formula, system, theory, remark, result
isolated slab with 2 metal-atom layers built from bulk ferroelectric Pca21 HfO2 in the (010) orientation, "polar axis c, in-plane lattice relaxed, with areas as cut, bare", LDA on r2SCAN+rVV10 geometries, "not checked against measurements; the film left that phase as it relaxed, and what it became depends on the search", "surface excess energy per unit area relative to the parent crystal, averaged over both sides 1.026 J m-2; E_rel (reference: bulk monoclinic P21/c) 891.5 meV per cation"
free-standing (100) slab of cubic (Fm-3m) ZrO2 with 6 cation layers, with 2 H2O taken up on each face per 26 Å² cell, PBEsol on r2SCAN+rVV10 geometries, "not checked against measurements; the film left that phase as it relaxed, and what it became depends on the search", "slab energy in excess of the bulk crystal and free H2O at 0 K, divided by the total area of both surfaces -0.501 J m-2; energy above the monoclinic bulk (space group P21/c), with H2O referenced to the free molecule at 0 K 8.7 meV per cation"